Computed values

Calculations on Ni-terminated δ-Ni2Si(100) (axes b < a < c) with adsorbed cyclo[C(CH2CH3)(SiI)CHCHCHCH] with rev-vdW-DF2 yield an intra-adsorbate Si–I bond length of 2.75 Å.
With rev-vdW-DF2, we obtain for SiIN(C(CH3)(NCH(CH3)2))(CH(CH3)2)/CoSi2(111) (Si-terminated) an intra-adsorbate Si–I bond length of 2.53 Å.